Calculated properties

Within rev-vdW-DF2 on r2SCAN+rVV10 geometries, one Ar atom in non-crystalline Ta$_2$O$_5$ (closest guest–host pair Ar···O at 2.55 Å, in one cell's bottleneck, bounded by a ring of 5 Ta plus 5 O and centred 0.56 Å from the nearest atom of the glass without the guest) (remark: not checked against measurements; a learned potential made the glass; bonds of the glass change) is found to have an E$_{TS}$ − E$_{gas}$ for permeation (TS: highest point of the easiest path through the glass, gas: free-gas reference state) of 2.95 eV and a migration energy E$_m$ (deepest site to the peak of the lowest-barrier path across the glass) of 2.56 eV.

The reaction C6H6N* + H2 → aniline + H* at a full inhibitor layer of aniline (bound by aniline + OH* → C6H6N* + H2O; 4.2 per nm²) on a-HfO$_2$ (6.7 OH/nm²) (simulation cell cross-section 1.19 nm²) was studied in ωB97M-V//r2SCAN+rVV10 (remark: r2SCAN+rVV10 missed its lab check on layers' densities and losses; a lower path may exist; one patch of a glass that a learned potential made), where its ΔE‡ (from the adsorbed state) equals 1.14 eV and its energy of the transition state with respect to the separated reactants equals 1.02 eV.

Within B2GP-PLYP-D3(BJ)//ωB97X-D3(BJ), the reaction NI$_2$(g) + e⁻ → NI⁺(g) + I⁻(g) + e⁻ (remark: not checked against measurements) is found to have a thermodynamic energy threshold E$_{thr}$ at 0 K of 8.34 eV.

Within r²SCAN, an O atom (neighbours Zn at 1.90 Å (which has 4 O), In at 2.12 Å (5 O), Zn at 2.17 Å (5 O), In at 2.18 Å (6 O)) in amorphous indium zinc oxide with an atomic In:Zn ratio of 1:3 (no defects, quench #3) (remark: not checked against measurements; a learned potential made the glass) is found to have an O 1s binding energy shift in the initial-state approximation, relative to the O mean in the pristine film of 0.27 eV.

Within LAK on r2SCAN geometries, a Ga atom (bonded to 4 O; 3.39 Å from the defect) at an O vacancy holding one H (charge -1; as H on metal; the missing O was bonded to 2 In and 1 Ga; nearest metals In at 2.0 Å, In at 2.0 Å, In at 3.4 Å, In at 3.4 Å and In at 3.5 Å) in amorphous indium gallium oxide with an atomic In:Ga ratio of 3:1 (remark: such values missed their lab check; a learned potential made the glass; metals trap two of the electrons, and in HSE06 such forms are almost never as stable as charge +1; the sign means little, as η is near 1) is found to have a C_Q (e²qQ/h) of ⁷¹Ga of -9.6 MHz.

W(NtBu)2(NMe2)2 adsorbed on Si(100)-(2×1), with one Cl on each dimer atom (adsorbed without dissociation, 0.42/nm²) was studied in r2SCAN+rVV10 (remark: the gap nearly closes, so it's sensitive to the cell and method), where its surface deformation energy equals 0.00 eV, its molecular deformation energy on adsorption equals 0.03 eV, its interaction energy between the distorted adsorbate and distorted surface equals -0.64 eV and its non-local van der Waals contribution to the adsorption energy equals -0.50 eV.

Within LAK on r2SCAN geometries, a Zn atom (bonded to 4 O at 1.88 to 2.24 Å) in amorphous gallium zinc oxide with an atomic Ga:Zn ratio of 1:2 (no defects, quench #1) (remark: such values missed their lab check; a learned potential made the glass) is found to have a ⁶⁷Zn NQCC (C_Q) of 32.0 MHz.

Within HSE06 on r2SCAN geometries, an In atom (bonded to 7 O; 2.92 Å from the defect) at interstitial H (charge -1; as a hydroxyl; nearest metals Zn at 2.5 Å, Ga at 2.7 Å, Ga at 2.8 Å, Zn at 2.8 Å and In at 2.9 Å) in amorphous InGaZnO4 (cooled at 3 K/ps) (remark: such values missed their lab check, which had only other elements; a learned potential made the glass; metals trap two of the electrons, and in HSE06 such forms are almost never as stable as charge +1) is found to have a ¹¹⁵In quadrupolar coupling constant C_Q of -132 MHz.

Within transition-state theory on r2SCAN-D4//PBE0-D3(BJ), the gas-phase reaction BiH2(NMe2) → BiH + HNMe2 (remark: not checked against measurements; the products need a change of spin) is found to have a log10 of the high-pressure-limit rate constant in s⁻¹ at 200 °C of -0.8, a log10 of the high-pressure-limit rate constant in s⁻¹ at 300 °C of 1.6 and a log10 of the high-pressure-limit rate constant in s⁻¹ at 400 °C of 3.3.

Within rev-vdW-DF2//r2SCAN+rVV10, the etch step *NiF + *F → NiF2(g) (the Ni is an adatom, and takes F from the terrace) on NiAl(110) with 4.3 F per nm² on its terrace (0.92 nm² cell) (remark: not checked against measurements; the open-shell product is less sure) is found to have a ΔE$_{rxn}$ including desorption of the products of 3.59 eV, a product desorption energy of 3.49 eV and a desorption energy of the gaseous product from its lowest adsorbed form found of 3.49 eV.

Within DLPNO-CCSD(T)/CBS//B3LYP-D4 plus ωB97M-V/SMD solvation with no outer waters, the reaction of [Zn(H$_2$O)$_6$]²⁺ with N$_2$H$_4$ in water to give [Zn(N$_2$H$_4$)(H$_2$O)$_5$]²⁺ and H$_2$O (ligand, in any protonation state: hydrazine) (remark: the same calculation in ωB97M-V/SMD missed its lab check; the method's mean absolute error on like measurements is 9.5 log units) is found to have a log10 of the complex formation constant at 25 °C of 3.6.

the SeF$_2$ + O⁺ + 2e⁻ channel in the electron ionization of gas-phase SeOF$_2$ was studied in B2GP-PLYP-D3(BJ)//ωB97X-D3(BJ) (remark: not checked against measurements), where its thermodynamic energy threshold E$_{thr}$ at 0 K equals 18.13 eV.

Within r2SCAN+rVV10 on rescaled rev-vdW-DF2 geometries, a single magnesium solute atom on a substitutional site 2.1 Å below the (0001) surface of ruthenium (remark: the same calculation in rev-vdW-DF2 missed its lab check on pure metals) is found to have a substitution energy of Mg for Ru relative to bulk Mg and bulk Ru of 0.52 eV and an energy of the impurity at this site relative to the same kind of site 4.2 Å deep (negative means more stable here) of -0.16 eV.

A N vacancy defect adjacent to a C substitutional on Si in beta-Si$_3$N$_4$ (most stable configuration of each charge state) was studied in DD-r2SCAN (remark: not checked against measurements), where its (0/+) thermodynamic transition level above the valence band edge equals 3.55 eV, its pressure coefficient of ε(+1/0) − E$_V$ equals 2 meV/GPa and its pressure derivative of the (+1/0) level depth below the conduction-band minimum equals 12 meV/GPa.

Sc_Al at the (110) APB in AlAs (aluminum arsenide) (No. 216) (after in-plane rigid-body translation from the ideal configuration, in the 0 charge state) was studied in r²SCAN (remark: not checked against measurements; the reference site may not be converged), where its segregation energy at the site closest to the fault plane (negative = bound) equals 0.745 eV and its E$_{seg}$ at the most stable site near the fault, negative for binding equals -0.122 eV.

CH$_3$C(CH$_2$)NC adsorbed on NiSi(111) exposing both Ni and Si atoms was studied in optB88-vdW//rev-vdW-DF2 (remark: the same calculation in rev-vdW-DF2 missed its lab check; the surface itself rearranges), where its formation energy E$_f$ with respect to gaseous CH$_4$, NH$_3$ and H$_2$ equals 3.99 eV.

Within RPBE on r2SCAN+rVV10 geometries, one Mn atom on a substrate-free InSe single layer with an isolated Se vacancy in the uppermost Se plane (remark: not checked against measurements; leaving the opening costs more) is found to have a cross-layer diffusion barrier from the global-minimum site of 1.63 eV.

One triplet O2 molecule in H-free amorphous silicon oxycarbide with 9 at.% C (Si$_{42}$C$_{10}$O$_{64}$ model) (bottleneck of a single cell, ring of 12 Si + 1 C + 11 O, center 2.94 Å from nearest unperturbed host atom, min. contact O–O 2.63 Å) was studied in PBE0-D3(BJ) on r2SCAN+rVV10 geometries (remark: not checked against measurements; the glass is a bond-switching model; the search can miss sites where the gas takes an electron or reacts; the barrier is only a lower bound for its path), where its E$_{TS}$ − E$_{gas}$ for permeation (TS: highest point of the easiest path through the glass, gas: free-gas reference state) equals 0.14 eV and its migration energy E$_m$ (deepest site to the peak of the lowest-barrier path across the glass) equals 0.35 eV.

an O vacancy with added H near the interface of amorphous HfO2 on amorphous InGa3Zn2O8 (0.7 Å into the amorphous InGa3Zn2O8 from interface 2) was studied in HSE06 (remark: one site in one model; shallow levels aren't counted; the passivant doesn't stay bonded at the defect; a nearby site is lower; a lower state of another sort isn't counted; includes a wider rearrangement of the stack; its depth differs with its charge), where its thermodynamically stable charge state for all Fermi levels in the gap of amorphous InGa$_3$Zn$_2$O$_8$ equals 3 e.

the gas-phase dissociation GeHMe2Cl⁺ → GeHMeCl⁺ + CH3 was studied in ωB97M-V//ωB97X-D3(BJ) (remark: not checked against measurements), where its dissociation energy D_0 equals 0.94 eV.

adsorbed H$_2$O on Al-terminated Al$_3$Ta(110) was studied in detailed balance with unit sticking on rev-vdW-DF2 (remark: this method missed its lab check on binding energies), where its log10 of the desorption rate constant in s⁻¹ at 200 °C equals 9.9, its log10 of the desorption rate constant in s⁻¹ at 300 °C equals 10.7 and its log10 of the desorption rate constant in s⁻¹ at 400 °C equals 11.3.

Cl on C's site in C (Fd-3m) (in its lowest form at each charge) was studied in HSE06 (remark: the spin is unsure), where its (0/+) thermodynamic transition level above the valence band edge equals 2.70 eV, its pressure coefficient of ε(+1/0) − E$_V$ equals 5 meV/GPa and its pressure derivative of the (+1/0) level depth below the conduction-band minimum equals 1 meV/GPa.

the aqueous oxidation of the Ge-H bond of GeH(GeH3)2-H (a cluster model of germanium) by HO2⁻ (6 further explicit waters, etchant at 1 mol/L, one-step oxidation) was studied in ωB97M-V/C-PCM//B3LYP-D4 (remark: this method missed its lab check; probably too high, as this functional overestimates saddles with a long O-O bond), where its free energy of activation (ΔG‡) measured from the separate reactants for rupture of the Ge-H and O-O bonds to give new Ge-O and H-O bonds at 25 °C equals 149.2 kJ mol⁻¹.

Within RPBE on rescaled r2SCAN geometries, the Ti_Mo + O_i defect complex in Mo (No. 229) (108-atom host supercell) (remark: not checked against measurements) is found to have a binding energy E$_b$ in the most energetically favorable arrangement identified (positive values indicate attraction) of 0.765 eV.

Within ωB97M-V/SMD//B3LYP-D4, the aqueous cleavage of the Ge-O bond of GeF3-OGe(OH)3 (a cluster model of GeO2) by HF with H3O⁺ (3 further explicit waters, etchant at 1 mol/L, its parts already together, an alternative to the lowest path found, associative path) (remark: this method missed its lab check; rough, as a constrained structure stands in for a saddle) is found to have a Δ‡G at 25 °C (greatest increase from the reactants or any preceding local minimum) of 40.6 kJ mol⁻¹.

Within r2SCAN on PBEsol geometries, amorphous Ni2Si (melt-quenched) (remark: a learned potential made the glass) is found to have a Fermi-level density of states of 0.48 states/(eV atom) and an energy above the Pnma crystal of 0.140 eV/atom.

Ag lattice-matched in-plane to an Pt(111) substrate was studied in PBEsol (remark: the same calculation in r2SCAN+rVV10 missed its lab check on wetting), where its per-atom energy of deposited monolayer 1 relative to the unstrained bulk metal (negative if the film wets the substrate) equals -0.31 eV, its energy cost per atom of growing monolayer 2 from strain-free bulk metal equals -0.03 eV, its energy cost per atom of growing monolayer 3 from strain-free bulk metal equals 0.03 eV, its surface energy change Δγ at 1 ML, with the film metal referenced to its bulk equals -0.74 J m⁻², its binding energy per atom of the first monolayer relative to free atoms (positive = bound) equals 3.40 eV and its energy per film atom to move the first monolayer from on top of the substrate to just below its top layer equals 0.13 eV.

Within CCSD(T)//PBE0-D3(BJ), the gas-phase reaction GaH3 + NH3 → GaH2(NH2) + H2 (remark: not checked against measurements) is found to have a ΔrH(298 K) of -45.5 kJ mol⁻¹.

Within r2SCAN+rVV10//rev-vdW-DF2, the reaction COOH* → CO2* + H* on Ru/Si-terminated CsCl-type RuSi(110) (remark: not checked against measurements) is found to have a reaction energy with each species adsorbed separately of 0.10 eV.

As-doped 2H-MoSe$_2$ (P63/mmc) with 1% of Se sites substituted (3.2×10²⁰ cm⁻³) (periodically doped bulk layered solid, neutral dopants, cell held at the pristine r2SCAN+rVV10 size and shape, no spin-orbit interaction) was studied in TASK on r2SCAN+rVV10 geometries (remark: not checked against measurements), where its VBM position above E$_F$ in the charged, jellium-compensated undoped cell with the same hole count equals 0.190 eV.

The reaction GaH(g) → GaH* (adsorption of a growth species) on H-terminated GaN(0001)-(2×2) with N adatoms (periodic surface cell, 1.05 nm²) was studied in ωB97M-V//r2SCAN+rVV10 (remark: not checked against measurements; a bond of the slab itself opens), where its E$_{ads}$ (negative for exothermic adsorption) equals -2.42 eV.

the aqueous half-reaction [VF4(H2O)2]⁻ + e⁻ ⇌ [VF4(H2O)2]²⁻ was studied in ωB97M-V/C-PCM//B3LYP-D4 with no outer waters and a literature proton hydration energy (remark: the same calculation in ωB97M-V/SMD missed its lab check), where its standard electrode potential relative to the standard hydrogen electrode (SHE) equals -1.84 V.